Task: estimate the LDA on r2SCAN+rVV10 geometries result for substitutional Si on the Hf site at the 90° head-to-tail (011) domain wall of orthorhombic Pca2_1 HfO2 (one defect of charge 0 per 74 Å² of twin boundary, at (0.5, 0.5, 0) in the nonpolar parent cell, b and c swapped across the boundary by (a,c,b)) (remark: not checked against measurements).
Answer: absolute value of the defect energy difference between the two domains 0.029 eV

Q: What does HSE06 ΔSCF on r2SCAN+rVV10 geometries give for an N atom (in C9H17N2Zr; bonded to 2 C and Zr, and to Zn of the surface; one of 2 alike) of reacted ZrCp(NMe2)3 (split into C9H17N2Zr (on O and Zn) and C2H6N (on Ga)) on bare amorphous InGaZnO4 (coverage 0.86 per nm²) (remark: its lab check passed, but had no case like this; one small patch, and a learned potential made the glass; other products may be lower)?
A: The N 1s binding energy (referenced to the vacuum level of the adsorbate-free surface, calibrated to one measured line) is 404.77 eV.

Task: estimate the PBEsol ΔSCF on r2SCAN+rVV10 geometries result for a surface Cu atom (bonded to 9 Cu, and to Cl of the adsorbate; 0.1 Å above the adsorbate-free surface's top heavy atom; one of 3 alike) beside the adsorbed product of the step MoO2Cl2 → MoO2Cl* + Cl* on bare Cu(111) slab (adsorbed at an areal density of 1.14/nm²) (remark: its lab check passed, but had no case like this; the product may have lower forms).
Answer: copper 2p3/2 electron binding energy below the Fermi level after calibration against a single experimental peak 932.58 eV and binding energy offset of the copper 2p3/2 photoemission peak from the substrate's own peak -0.23 eV

Task: estimate the rev-vdW-DF2 result for the reaction MoO2(acac)* → MoO(acac)* + O* on Mo(111) (acac: acetylacetonate) (remark: this method puts whole depositions too far uphill).
Answer: surface reaction energy ΔE, each adsorbate in its own cell -0.11 eV

Task: estimate the ωB97M-V/SMD//B3LYP-D4 result for the aqueous cleavage of the Si-N bond of SiF3-NHSiH3 (a cluster model of silicon nitride) by F⁻ with NH4⁺ (3 further explicit waters, etchant at 1 mol/L, its parts already together, associative path) (remark: this method missed its lab check).
Answer: E_el(INT3, adduct) − E_el(separated reactants) -97.7 kJ/mol, electronic energy of the fourth transition state relative to the separated reactants (2 H transfers) -84.4 kJ/mol, ΔE(INT4, adduct) vs. separated reactants -134.7 kJ/mol, ΔE_el(TS5, Si–N cleavage) vs. separated reactants -102.2 kJ/mol and E_el(product complex) − E_el(separated reactants) -117.7 kJ/mol

Q: What does r2SCAN + Boltzmann transport with a constant mean free path give for tetragonal BaPt2Cd4 (space group P42/mnm) (structure optimized with r2SCAN) (remark: this method missed its lab check; the bands' parts of the mean Hall coefficient nearly cancel, so unequal scattering could change even its sign)?
A: The normal Hall coefficient at 295 K (low field along a, negative for n-type conduction) is 0.919 ×10⁻¹⁰ m³/C, the low-field ordinary R_H (295 K, H ∥ c) is 0.278 ×10⁻¹⁰ m³/C and the orientation-averaged normal Hall coefficient at 295 K (low field, negative for n-type conduction) is 0.706 ×10⁻¹⁰ m³/C.

Task: estimate the PBE0-D3(BJ) result for the gas-phase reaction MoCl3(NH2)2 → MoCl2(NH2)2 + Cl.
Answer: BDE at 298 K 283.2 kJ/mol and ΔS(298 K, 1 bar) for the reaction 157 J/(mol K)

Q: What does r2SCAN + defect scattering theory give for Cr at a substitutional site (Cr_W) in cubic tungsten (space group Im-3m) (remark: spin-orbit coupling would change it)?
A: The Δρ_0/c in the dilute limit is 0.346 μΩ cm per at.%.

Task: estimate the ωB97M-V//ωB97X-D3(BJ) result for the splitting of a free IrF(CO)3 molecule into neutral Ir(CO)3 and F fragments (remark: not checked against measurements).
Answer: 0 K bond dissociation energy 4.73 eV

Q: What does rev-vdW-DF2//r2SCAN+rVV10 give for the reaction HfCl4 → HfCl3* + Cl* on clean a-HfO2 surface (supercell area of 1.19 nm²) (remark: not checked against measurements; one patch of a glass that a learned potential made; other bonds change too)?
A: The adsorbed-product state energy with respect to the isolated reactants is -3.43 eV.

Task: estimate the r2SCAN result for Si on In's site with added H near the interface of amorphous HfO2 on amorphous In3GaZn2O8 (3.3 Å into the amorphous In3GaZn2O8 from interface 1) (remark: one site in one model; not checked against measurements).
Answer: E_b(H) at E_F = E_V of a-In3GaZn2O8 (vs. free H atom, E_b > 0 means bound) 4.18 eV, binding energy E_b referenced to an isolated H atom, positive for a bound state, for the Fermi level at the middle of the amorphous In3GaZn2O8 band gap 3.59 eV and energy gain on capture of a free H atom (positive if bound), Fermi level at the a-In3GaZn2O8 conduction band minimum 3.00 eV

Task: estimate the transition-state theory on HSE06-D3(BJ)//r2SCAN+rVV10 result for the reaction O-H* + Ta(NtBu)(NMe2)3 → O-Ta(NtBu)(NMe2)2* + HNMe2 (Ta(NtBu)(NMe2)3 = (tert-butylimido)tris(dimethylamido)tantalum) on a-SiO2 (4.1 OH/nm²) (10 Pa gas pressure, 1.45 nm² cell) (remark: not checked against measurements; one patch of a glass that a learned potential made; the slab has a lower form).
Answer: Arrhenius activation energy for desorption of the gaseous product at 250 °C 0.54 eV and log10(k_des/s⁻¹) of the gaseous product at 250 °C 13.0